Simulation summary

When the band of the C-H stretch of CH bonded to three C (4 modes per cell) at the reacting site before the step C-H* + SiMe3(NMe2) → C-SiMe3* + HNMe2 on diamond (111) slab with every top-layer C capped by a single H (0.9 nm² supercell) is calculated with PBEsol (remark: not checked against measurements), the surface-normal component of the infrared intensity per cell is 51 km/mol.

When the band of the Mo-N stretch of NH2 bonded to Mo (one mode per cell) at the reacting site after the step N-MoF5* + NH3 → N-MoF4(NH2)* + HF (earlier: MoF6 binds at N-H and loses F as HF; one surface proton had also moved) on β-phase Si3N4 (0001) surface with areal densities of 6.0 NH2/nm² and 6.0 NH/nm² (1.5 nm² supercell) is calculated with PBEsol (remark: not checked against measurements; the product may have lower forms; less sure, as it couples to atoms that were held; rough, from few k-points), the in-plane IR intensity per cell (x + y) is 31 km/mol.